Relaxed structures from a DFT study of interstitial N near the interface of amorphous Al2O3 on amorphous InGaZn4O7

They can include metastable forms and reference structures, such as a clean host or a free molecule. Learned potentials proposed many of the starting structures, and made any amorphous part.

A periodic cell (Al52Ga11In11NO155Zn44, charge -1), relaxed in r2SCAN:
274
Lattice="11 0 0 0 11 0 0 0 25.5228" pbc="T T T"
Al 3.624 1.365 0.021
Zn 3.557 4.417 0.06
Zn 0.551 1.342 0.21
O 5.512 3.917 0.176
O 8.55 7.752 0.166
Al 10.678 4.586 0.359
Zn 2.211 7.003 0.403
Zn 5.07 8.644 0.374
Ga 6.639 0.505 0.532
Zn 10.495 7.911 0.471
O 7.004 9.739 0.567
In 7.545 5.817 0.68
O 3.193 8.868 0.786
Zn 8.597 2.316 1.435
O 2.953 5.618 1.436
O 5.967 7.212 1.424
O 3.934 1.874 1.682
O 10.401 1.564 1.814
O 6.849 1.385 2.125
O 7.727 3.983 2.065
O 10.824 4.476 2.146
O 0.839 7.608 2.101
In 7.713 8.453 2.114
In 5.662 3.203 2.281
Zn 4.418 6.538 2.388
O 8.611 6.582 2.539
Zn 1.323 5.7 2.592
Zn 2.316 8.929 2.613
Zn 10.701 10.892 2.779
O 9.511 9.369 2.899
O 1.642 10.707 2.95
Ga 3.009 0.973 3.03
Zn 0.292 2.769 3.171
O 4.79 4.87 3.291
Zn 10.428 7.698 3.546
In 8.894 4.812 3.643
O 3.738 7.941 3.6
O 6.913 9.671 3.573
O 4.358 0.016 3.815
O 2.131 2.456 3.764
Zn 6.26 0.699 3.881
Zn 5.228 9.023 4.332
O 5.474 2.556 4.387
O 1.919 5.476 4.449
Ga 8.588 10.056 4.545
O 10.134 3.337 4.696
In 3.377 3.837 4.715
O 10.229 0.18 4.752
Zn 5.716 5.714 4.757
O 0.82 8.38 4.862
O 9.908 6.273 4.969
Zn 2.507 7.339 5.029
O 7.65 0.488 5.335
O 7.524 5.012 5.294
Zn 0.892 10.296 5.292
O 6.302 7.39 5.391
Zn 4.219 0.501 5.711
In 0.321 4.815 5.721
O 8.841 8.623 5.655
Zn 9.367 1.609 5.899
Ga 8.048 6.855 5.881
O 4.651 4.688 6.087
O 5.137 9.802 6.127
O 2.37 0.211 6.161
In 6.386 3.281 6.263
O 1.775 3.515 6.553
In 10.605 7.938 6.628
O 3.145 7.823 6.778
Zn 6.629 10.891 6.909
O 5.31 1.496 6.999
Zn 1.457 1.611 7.035
Zn 5.179 8.118 6.977
O 8.141 2.491 7.176
O 0.462 6.134 7.387
O 0.665 9.505 7.43
Zn 2.69 9.642 7.47
O 10.628 1.448 7.564
O 8.825 6.996 7.64
Zn 4.709 5.239 7.97
Zn 2.184 6.798 8.106
Ga 1.94 3.838 8.425
O 6.136 4.026 8.356
O 5.644 6.97 8.373
O 6.789 9.943 8.541
Zn 4.24 1.219 8.584
Zn 9.692 2.874 8.558
Zn 10.892 10.811 8.625
O 2.52 2.111 8.818
O 3.013 5.197 8.814
Zn 7.024 2.375 8.862
Zn 10.031 5.726 8.908
O 3.766 10.342 8.919
In 7.987 8.388 9.048
O 0.351 3.944 9.342
O 8.689 4.414 9.434
Zn 6.849 5.394 9.666
O 9.434 9.92 9.652
O 2.552 7.721 9.786
Zn 4.625 7.465 9.937
O 5.679 1.388 9.954
O 8.616 1.935 10.089
Zn 5.671 10.285 10.169
O 1.07 10.946 10.209
O 10.667 6.94 10.277
O 7.653 7.008 10.485
Ga 8.544 0.22 10.739
O 5.084 5.795 10.739
In 2.769 9.693 10.709
In 2.087 1.685 10.891
Ga 1.303 7.142 11.027
Ga 8.531 3.547 11.188
O 4.685 8.887 11.229
Zn 0.403 4.409 11.281
Zn 10.696 9.7 11.256
Ga 5.419 2.464 11.414
O 3.678 3.06 11.442
O 6.721 3.79 11.45
O 7.137 10.378 11.462
Zn 9.138 6.897 11.679
O 3.394 0.336 11.86
Zn 3.514 4.889 11.882
O 9.637 4.88 11.9
O 1.246 8.733 11.961
O 9.797 0.22 12.102
O 0.683 2.638 12.095
O 1.73 5.696 12.129
N 5.044 5.965 12.266
O 9.489 8.571 12.653
Zn 6.667 5.253 12.932
Zn 4.894 7.801 12.89
Ga 10.255 1.736 12.98
O 8.586 2.541 12.956
Zn 7.836 9.538 13.041
O 5.628 1.63 13.17
Al 4.081 0.567 13.437
O 8.15 6.208 13.74
Zn 0.136 8.601 13.66
Zn 9.804 5.293 13.826
O 3.088 7.551 13.886
Ga 7.196 2.315 14.147
Zn 1.546 2.78 14.133
Al 2.082 6.103 14.112
O 6.451 8.36 14.125
Zn 4.414 3.219 14.183
O 3.163 1.709 14.317
O 2.83 4.451 14.26
O 0.329 6.747 14.304
O 4.298 10.03 14.344
O 0.197 1.281 14.421
O 6.321 3.975 14.446
O 10.825 3.905 14.484
O 7.298 10.694 14.619
O 1.334 9.678 14.792
Al 2.949 8.943 14.928
Al 7.652 7.328 15.018
Al 5.866 9.792 15.242
Al 0.446 0.024 15.543
O 7.889 1.892 15.837
O 9.085 7.86 15.926
Al 8.209 0.185 16.021
O 9.799 10.444 15.986
Al 5.991 4.779 16.098
O 4.428 5.677 16.055
O 1.919 6.024 16.058
Al 0.28 6.754 16.109
O 4.637 3.238 16.222
Al 10.891 3.86 16.198
Al 3.058 4.414 16.202
O 1.599 3.269 16.335
O 6.875 6.393 16.273
O 5.394 0.186 16.573
O 3.254 8.454 16.591
O 10.205 5.487 16.706
O 6.379 8.912 16.71
O 7.471 4.188 17.044
Al 9.809 9 17.007
O 0.996 0.537 17.054
O 0.42 8.253 17.081
Al 4.901 1.78 17.164
O 9.938 2.927 17.279
Al 3.546 6.496 17.421
Al 8.041 2.57 17.55
Al 1.683 1.996 17.57
Al 8.618 5.411 17.592
Al 6.46 7.471 17.811
Al 2.009 8.7 17.829
O 7.796 10.971 17.758
O 3.346 1.538 17.993
O 3.136 4.737 17.99
Al 6.125 10.245 17.986
O 6.236 2.342 18.244
O 5.055 6.586 18.464
O 7.813 6.621 18.62
O 2.462 7.231 18.636
O 9.554 9.438 18.71
O 2.263 10.056 18.881
O 1.15 2.926 18.979
O 8.854 1.896 19.093
Al 10.251 3.09 19.129
O 9.204 4.584 19.148
O 6.032 8.834 19.103
O 5.138 0.144 19.346
Al 8.985 0.137 19.26
Al 3.377 0.354 19.303
Al 2.549 4.188 19.533
Al 5.785 3.101 19.749
O 3.986 3.099 20.143
O 6.478 4.699 20.084
O 1.154 5.313 20.07
Al 5.213 5.935 20.093
Al 10.049 8.5 20.102
Al 8.205 5.635 20.187
O 0.772 8.421 20.2
O 10.718 0.268 20.298
Al 2.05 6.977 20.341
O 9.391 6.986 20.506
Al 1.218 10.156 20.46
Al 5.073 8.645 20.581
O 7.799 10.817 20.579
O 3.591 5.579 20.654
O 2.489 0.424 20.839
Al 6.148 0.342 20.88
O 10.545 3.05 20.969
O 3.344 8.337 20.995
O 5.955 2.068 21.178
O 5.876 7.157 21.208
Al 0.573 4.399 21.433
Al 10.764 1.451 21.693
O 9.55 9.197 21.67
O 5.324 9.99 21.672
Al 4.311 2.623 21.874
O 2.184 3.79 22.047
O 8.366 5.566 22.055
O 1.846 6.648 22.151
Al 9.044 7.308 22.218
Al 8.435 10.493 22.251
O 0.97 10.085 22.409
O 9.253 1.144 22.549
Al 3.291 5.339 22.521
Al 2.368 0.334 22.63
O 3.991 1.153 22.806
O 4.727 4.089 22.827
Al 2.993 8.071 22.764
O 1.085 1.639 22.948
O 6.859 0.318 23.012
O 10.785 4.834 22.977
O 7.64 7.964 23.007
Al 5.987 7.224 23.094
O 4.224 6.825 23.178
O 10.447 7.503 23.304
O 7.554 3.385 23.409
Al 8.957 4.591 23.361
Al 10.632 9.316 23.407
Al 5.087 10.561 23.399
O 3.283 9.841 23.496
Al 7.907 1.667 23.569
Al 0.83 6.367 23.677
Al 1.651 3.284 23.779
O 8.983 9.958 23.919
Al 6.045 4.23 24.015
O 2.277 5.104 24.098
O 5.757 8.866 24.099
O 6.552 5.89 24.215
O 1.946 7.874 24.235
Al 7.706 8.902 24.563
O 3.041 2.766 24.748
Al 2.121 9.58 25.008
O 5.052 0.412 25.094
O 0.406 3.175 25.116
O 9.069 4.732 25.142
O 0.302 9.537 25.122
O 8.01 1.483 25.291
O 2.172 0.348 25.429
O 0.334 6.155 25.441

A periodic cell (Al52Ga11In11NO155Zn44, net moment 1 μB), relaxed in r2SCAN:
274
Lattice="11 0 0 0 11 0 0 0 25.5228" pbc="T T T"
Al 3.64 1.369 0.03
Zn 3.581 4.417 0.06
Zn 0.563 1.347 0.175
O 5.533 3.921 0.177
O 8.567 7.755 0.168
Al 10.693 4.592 0.358
Zn 2.242 6.988 0.389
Zn 5.088 8.645 0.373
Ga 6.654 0.506 0.528
Zn 10.513 7.914 0.467
O 7.018 9.739 0.574
In 7.558 5.815 0.674
O 3.211 8.863 0.792
Zn 8.611 2.318 1.423
O 2.974 5.612 1.443
O 5.982 7.206 1.42
O 3.954 1.875 1.692
O 10.416 1.562 1.79
O 6.87 1.369 2.131
O 7.743 3.977 2.06
O 10.839 4.474 2.145
O 0.854 7.607 2.106
In 7.721 8.443 2.112
In 5.691 3.197 2.28
Zn 4.444 6.523 2.388
O 8.627 6.577 2.544
Zn 1.336 5.701 2.586
Zn 2.351 8.9 2.612
Zn 10.668 10.884 2.716
O 9.52 9.347 2.901
Ga 3.025 0.958 3.022
O 1.637 10.68 2.994
Zn 0.295 2.763 3.157
O 4.826 4.868 3.31
Zn 10.448 7.679 3.545
In 8.901 4.807 3.641
O 3.76 7.912 3.615
O 6.918 9.619 3.606
O 2.128 2.425 3.768
O 4.353 10.99 3.821
Zn 6.26 0.65 3.866
O 5.481 2.521 4.37
O 1.928 5.46 4.446
Zn 5.251 8.955 4.397
Ga 8.609 10.031 4.552
O 10.238 0.169 4.722
O 10.137 3.326 4.686
In 3.384 3.821 4.671
Zn 5.706 5.726 4.809
O 0.858 8.374 4.873
O 9.919 6.27 4.981
Zn 2.546 7.311 5.056
Zn 0.99 10.322 5.057
O 7.646 0.447 5.346
O 7.527 5.005 5.287
O 6.304 7.372 5.519
Zn 4.207 0.467 5.716
In 0.329 4.798 5.711
O 8.867 8.612 5.683
Zn 9.372 1.581 5.876
Ga 8.074 6.843 5.896
O 4.635 4.632 6.079
O 2.344 0.16 6.154
In 6.396 3.242 6.207
O 5.076 9.755 6.157
O 1.765 3.497 6.565
In 10.646 7.942 6.618
O 3.193 7.749 6.811
Zn 6.607 10.822 6.891
O 5.32 1.459 7.007
Zn 1.442 1.585 6.993
Zn 5.247 8.125 7.15
O 8.137 2.465 7.152
O 0.475 6.113 7.382
Zn 2.684 9.58 7.437
O 10.618 1.426 7.545
O 0.709 9.362 7.613
O 8.799 6.959 7.671
Zn 4.617 5.099 7.962
Zn 2.197 6.757 8.125
O 6.157 4.013 8.303
Ga 1.91 3.794 8.434
O 6.668 9.694 8.441
Zn 9.668 2.852 8.523
O 5.517 6.795 8.494
Zn 4.204 1.18 8.568
Zn 10.909 10.797 8.59
O 2.487 2.065 8.81
Zn 6.971 2.324 8.799
O 2.983 5.135 8.913
Zn 10.094 5.716 8.879
O 3.747 10.305 8.906
In 8.109 8.413 9.108
O 0.32 3.922 9.34
Zn 7.041 5.512 9.251
O 8.71 4.425 9.376
O 9.396 10.008 9.636
O 2.501 7.668 9.817
O 5.666 1.345 9.926
Zn 4.541 7.338 10.036
O 8.561 1.97 10.07
Zn 5.644 10.206 10.098
O 1.023 10.935 10.213
O 10.549 6.981 10.274
O 7.551 6.984 10.45
In 2.725 9.663 10.674
Ga 8.503 0.276 10.753
In 2.039 1.646 10.884
Ga 1.192 7.16 11.019
Ga 8.436 3.582 11.132
O 4.645 8.87 11.203
Zn 0.303 4.386 11.265
O 4.667 5.834 11.295
Zn 10.66 9.748 11.261
Ga 5.406 2.422 11.389
O 3.656 2.984 11.402
O 6.629 3.815 11.424
O 7.108 10.358 11.405
Zn 9.013 6.898 11.705
O 3.326 0.287 11.864
Zn 3.233 4.714 11.93
O 9.552 4.874 11.888
O 1.196 8.748 11.95
O 9.737 0.247 12.125
O 0.659 2.641 12.09
O 1.594 5.714 12.133
N 5.305 6.244 12.442
O 9.45 8.597 12.627
O 8.521 2.546 12.944
Ga 10.206 1.779 12.987
Zn 6.729 5.113 12.986
Zn 4.891 8.052 12.978
Zn 7.842 9.624 13.033
O 5.584 1.597 13.144
Al 4.038 0.549 13.415
Zn 0.1 8.636 13.647
O 8.151 6.231 13.731
Zn 9.807 5.312 13.813
O 3.05 7.57 13.857
Zn 1.533 2.77 14.121
O 2.891 4.489 14.088
Al 2.035 6.125 14.091
O 6.528 8.479 14.147
Ga 7.181 2.18 14.168
Zn 4.427 3.159 14.233
O 3.137 1.695 14.313
O 0.291 6.79 14.283
O 4.305 10.012 14.335
O 0.158 1.298 14.416
O 6.322 3.899 14.473
O 10.848 3.934 14.465
O 7.284 10.859 14.602
O 1.323 9.698 14.784
Al 2.923 8.941 14.933
Al 7.67 7.363 15.011
Al 5.887 9.871 15.265
Al 0.433 0.041 15.536
O 7.937 1.932 15.875
O 9.117 7.848 15.929
O 4.412 5.684 16.038
O 1.874 5.974 15.98
O 9.79 10.439 15.976
Al 8.228 0.225 16.055
Al 6 4.806 16.093
Al 0.255 6.78 16.084
O 4.614 3.251 16.238
Al 10.921 3.892 16.186
Al 3.061 4.439 16.206
O 6.825 6.445 16.227
O 1.632 3.273 16.29
O 5.403 0.216 16.577
O 3.25 8.433 16.583
O 10.222 5.501 16.704
O 6.432 8.966 16.71
O 0.988 0.56 17.043
O 7.487 4.24 17.044
Al 9.819 9.005 17.015
O 0.434 8.261 17.076
Al 4.912 1.806 17.193
O 9.969 2.972 17.283
Al 3.588 6.514 17.438
Al 1.698 2.009 17.553
Al 8.064 2.621 17.562
Al 8.669 5.416 17.618
Al 6.483 7.495 17.794
Al 2.015 8.701 17.839
O 7.807 10.996 17.777
O 3.352 1.546 17.994
O 3.129 4.769 17.981
Al 6.144 10.273 18.006
O 6.255 2.385 18.245
O 5.092 6.583 18.453
O 7.841 6.643 18.593
O 2.485 7.236 18.637
O 9.567 9.456 18.71
O 2.28 10.069 18.872
O 1.174 2.95 18.956
O 8.881 1.921 19.088
Al 10.283 3.107 19.132
O 6.017 8.845 19.092
O 9.224 4.599 19.166
O 5.158 0.177 19.348
Al 9.004 0.16 19.269
Al 3.392 0.366 19.305
Al 2.563 4.205 19.528
Al 5.806 3.126 19.761
O 4.003 3.122 20.134
O 6.502 4.723 20.089
O 1.17 5.323 20.073
Al 5.232 5.954 20.096
Al 10.06 8.519 20.103
Al 8.215 5.655 20.193
O 0.784 8.431 20.184
O 10.732 0.279 20.297
Al 2.064 6.986 20.345
O 9.39 7.01 20.504
Al 1.232 10.165 20.456
Al 5.079 8.662 20.584
O 7.813 10.832 20.581
O 3.608 5.598 20.651
O 2.498 0.436 20.835
Al 6.165 0.366 20.9
O 10.581 3.055 20.966
O 3.35 8.353 20.996
O 5.967 2.093 21.186
O 5.892 7.179 21.206
Al 0.597 4.408 21.439
Al 10.783 1.457 21.698
O 9.569 9.212 21.674
O 5.329 10.008 21.67
Al 4.312 2.642 21.873
O 2.209 3.794 22.05
O 8.387 5.58 22.058
O 1.86 6.657 22.153
Al 9.059 7.32 22.222
Al 8.45 10.504 22.254
O 0.987 10.09 22.403
O 9.269 1.156 22.55
Al 3.311 5.354 22.525
Al 2.384 0.34 22.625
O 4.003 1.165 22.801
O 4.741 4.105 22.827
Al 3.003 8.085 22.767
O 6.869 0.334 23
O 1.103 1.641 22.96
O 10.805 4.843 22.978
O 7.655 7.977 23.008
Al 6.002 7.239 23.095
O 4.238 6.843 23.176
O 10.462 7.514 23.307
O 7.571 3.398 23.406
Al 8.975 4.6 23.361
Al 10.647 9.328 23.408
Al 5.098 10.572 23.401
O 3.292 9.856 23.503
Al 7.919 1.68 23.563
Al 0.843 6.375 23.678
Al 1.672 3.293 23.783
O 8.996 9.97 23.923
Al 6.061 4.239 24.013
O 2.299 5.114 24.102
O 5.771 8.88 24.099
O 6.563 5.9 24.214
O 1.959 7.883 24.239
Al 7.723 8.908 24.567
O 3.056 2.767 24.754
Al 2.137 9.585 25.02
O 5.066 0.42 25.094
O 0.421 3.185 25.111
O 9.085 4.738 25.141
O 0.316 9.55 25.125
O 8.017 1.488 25.286
O 0.354 6.16 25.443
O 2.191 0.346 25.472

A periodic cell (Al52Ga11In11NO155Zn44, charge -2, net moment 1 μB), relaxed in r2SCAN:
274
Lattice="11 0 0 0 11 0 0 0 25.5228" pbc="T T T"
Al 3.603 1.367 0.032
Zn 3.544 4.411 0.048
Zn 0.539 1.347 0.219
O 5.496 3.902 0.154
O 8.539 7.75 0.154
Al 10.659 4.585 0.348
Zn 2.196 7.005 0.422
Zn 5.063 8.635 0.383
Ga 6.621 0.5 0.515
Zn 10.486 7.908 0.474
O 6.983 9.73 0.572
In 7.535 5.802 0.673
O 3.185 8.869 0.786
Zn 8.598 2.294 1.445
O 2.973 5.613 1.434
O 5.981 7.199 1.412
O 3.935 1.874 1.687
O 10.403 1.547 1.821
O 6.851 1.365 2.115
O 7.732 3.976 2.054
O 10.841 4.469 2.13
O 0.868 7.599 2.08
In 7.731 8.44 2.117
In 5.674 3.199 2.286
Zn 4.446 6.517 2.396
O 8.657 6.575 2.53
Zn 1.344 5.681 2.604
Zn 2.36 8.904 2.659
Zn 10.735 10.884 2.798
O 9.541 9.348 2.921
O 1.676 10.689 2.966
Ga 3.042 0.959 3.056
Zn 0.323 2.767 3.163
O 4.857 4.883 3.336
Zn 10.49 7.685 3.546
In 8.926 4.809 3.639
O 3.793 7.913 3.624
O 6.949 9.583 3.64
O 2.152 2.438 3.795
O 4.405 10.979 3.798
Zn 6.308 0.625 3.851
O 5.479 2.514 4.386
O 1.948 5.465 4.455
Zn 5.269 8.948 4.455
Ga 8.651 10.017 4.581
O 10.179 3.341 4.695
In 3.419 3.838 4.712
O 10.287 0.152 4.77
Zn 5.733 5.764 4.845
O 0.93 8.367 4.835
O 9.954 6.297 5.014
Zn 2.607 7.291 5.089
O 7.686 0.453 5.321
O 7.561 5.024 5.281
Zn 0.985 10.303 5.296
O 6.356 7.398 5.577
Zn 4.326 0.548 5.678
In 0.368 4.806 5.758
O 8.932 8.636 5.763
Zn 9.454 1.608 5.865
Ga 8.129 6.867 5.922
O 2.472 0.255 6.137
O 4.672 4.672 6.117
In 6.467 3.253 6.187
O 5.089 9.781 6.2
O 1.895 3.597 6.634
In 10.746 7.925 6.609
O 3.303 7.736 6.824
Zn 6.683 10.823 6.893
O 5.434 1.473 7.021
Zn 1.586 1.675 6.992
O 8.223 2.464 7.128
Zn 5.41 8.189 7.28
O 0.616 6.163 7.435
O 0.797 9.527 7.362
Zn 2.874 9.615 7.374
O 10.759 1.508 7.533
O 8.801 6.911 7.728
Zn 4.738 5.158 7.994
O 6.284 4.037 8.231
Zn 2.39 6.808 8.214
O 6.821 9.615 8.385
Zn 4.275 1.178 8.55
Zn 9.745 2.878 8.492
Ga 2.02 3.857 8.501
O 5.643 6.787 8.57
Zn 0.109 10.866 8.566
Zn 7.034 2.332 8.784
O 2.62 2.144 8.862
Zn 7.324 5.617 8.912
Zn 10.273 5.715 8.931
O 3.883 10.306 8.877
O 3.152 5.143 9.125
In 8.39 8.52 9.188
O 8.835 4.452 9.342
O 0.449 4 9.416
O 9.632 10.123 9.658
O 2.374 7.755 9.834
O 5.729 1.352 9.906
O 8.647 1.991 10.016
Zn 5.778 10.23 10.046
O 1.27 10.963 10.149
O 10.459 7.103 10.276
O 7.587 7.058 10.423
Zn 5.582 7.341 10.464
In 2.961 9.594 10.694
Ga 8.698 0.354 10.835
In 2.174 1.709 10.933
Ga 1.114 7.259 11.037
Ga 8.483 3.596 11.091
Zn 3.527 5.099 11.166
O 4.868 8.921 11.217
O 6.666 3.823 11.3
Zn 10.945 9.994 11.292
O 7.337 10.268 11.253
Ga 5.457 2.412 11.386
Zn 0.431 4.403 11.37
O 3.768 3.178 11.507
Zn 9.002 6.9 11.756
O 3.379 0.308 11.881
O 9.613 4.88 11.866
O 5.043 6.063 11.852
O 1.731 5.77 12.035
O 1.206 8.79 12.047
O 9.954 0.356 12.164
O 0.783 2.67 12.159
O 9.333 8.557 12.736
O 8.517 2.418 12.767
Zn 6.511 5.117 12.809
O 5.749 1.376 12.961
Zn 7.654 9.497 12.972
Ga 10.272 1.948 13.12
Al 4.165 0.574 13.402
Zn 4.799 7.23 13.445
O 7.975 6.176 13.651
Zn 10.985 8.591 13.658
Zn 9.618 5.215 13.821
O 2.907 7.554 13.88
Ga 7.2 2.058 14.028
Zn 4.344 3.614 14.006
Al 1.918 6.086 13.979
Zn 1.669 2.629 14.133
O 6.368 8.347 14.143
O 3.421 1.861 14.254
O 6.487 3.722 14.275
O 2.483 4.437 14.303
O 0.178 6.644 14.254
O 0.322 1.226 14.408
O 10.425 3.64 14.407
O 4.19 10.045 14.376
N 4.92 5.611 14.596
O 7.202 10.689 14.582
O 1.197 9.607 14.841
Al 2.835 8.957 14.912
Al 7.579 7.291 14.98
Al 5.763 9.789 15.232
Al 0.359 10.985 15.565
O 7.913 1.822 15.786
Al 6.03 4.688 15.838
O 9.03 7.821 15.892
Al 8.119 0.127 16.015
O 4.286 5.758 15.994
O 9.712 10.407 15.969
Al 10.716 3.759 16.106
O 1.806 6.079 16.097
Al 0.149 6.724 16.078
O 4.598 3.36 16.169
Al 2.872 4.436 16.165
O 1.448 3.251 16.306
O 6.909 6.35 16.315
O 5.335 0.213 16.547
O 10.062 5.413 16.579
O 3.149 8.459 16.584
O 6.287 8.914 16.697
O 7.43 4.119 16.923
Al 9.719 8.969 17
O 0.905 0.506 17.077
Al 4.823 1.851 17.052
O 0.31 8.212 17.096
O 9.892 2.833 17.283
Al 3.381 6.575 17.384
Al 7.987 2.527 17.494
Al 8.441 5.444 17.483
Al 1.57 1.994 17.559
Al 6.372 7.478 17.804
Al 1.892 8.725 17.825
O 7.718 10.954 17.753
O 3.271 1.564 17.913
O 3.053 4.784 17.928
Al 6.032 10.269 17.975
O 6.163 2.334 18.178
O 4.943 6.604 18.401
O 7.722 6.636 18.625
O 2.369 7.273 18.648
O 9.483 9.443 18.697
O 2.204 10.08 18.866
O 1.093 2.944 18.97
O 8.754 1.902 19.099
Al 10.162 3.102 19.107
O 9.121 4.596 19.059
O 5.946 8.846 19.084
Al 8.913 0.144 19.252
O 5.063 0.156 19.338
Al 3.312 0.4 19.259
Al 2.494 4.213 19.484
Al 5.729 3.1 19.686
O 6.413 4.702 20.029
Al 5.155 5.948 20.034
O 3.926 3.108 20.088
O 1.105 5.325 20.062
Al 8.163 5.637 20.141
Al 9.997 8.512 20.086
O 0.717 8.446 20.194
O 10.661 0.28 20.277
Al 1.991 6.995 20.346
Al 1.168 10.178 20.447
O 9.355 6.987 20.476
O 3.541 5.589 20.621
Al 5.011 8.655 20.572
O 7.737 10.81 20.571
O 2.434 0.454 20.811
Al 6.087 0.353 20.866
O 10.481 3.064 20.948
O 3.287 8.353 20.994
O 5.899 2.082 21.131
O 5.822 7.16 21.172
Al 0.54 4.39 21.416
Al 10.717 1.461 21.674
O 9.501 9.2 21.654
O 5.283 9.992 21.666
Al 4.257 2.638 21.831
O 2.156 3.786 22.029
O 8.337 5.557 22.018
O 1.812 6.654 22.146
Al 9.014 7.3 22.193
Al 8.386 10.493 22.239
O 0.929 10.098 22.388
O 9.213 1.141 22.533
Al 3.261 5.343 22.5
Al 2.33 0.345 22.608
O 3.954 1.163 22.771
O 4.694 4.093 22.797
Al 2.96 8.077 22.764
O 1.045 1.649 22.925
O 6.816 0.333 22.997
O 10.757 4.836 22.957
O 7.61 7.953 22.989
Al 5.955 7.219 23.069
O 4.193 6.829 23.155
Al 8.927 4.592 23.337
O 10.42 7.505 23.278
O 7.526 3.385 23.387
Al 10.596 9.319 23.395
Al 5.052 10.566 23.392
O 3.245 9.851 23.486
Al 7.877 1.67 23.561
Al 0.804 6.368 23.672
Al 1.628 3.284 23.769
O 8.941 9.955 23.905
Al 6.013 4.227 23.992
O 2.255 5.099 24.081
O 5.732 8.866 24.091
O 6.523 5.885 24.188
O 1.927 7.87 24.24
Al 7.676 8.887 24.556
O 3.015 2.758 24.742
Al 2.1 9.58 25.016
O 5.028 0.417 25.08
O 0.382 3.174 25.1
O 9.053 4.734 25.115
O 0.277 9.536 25.102
O 7.992 1.483 25.281
O 2.153 0.347 25.433
O 0.314 6.154 25.428
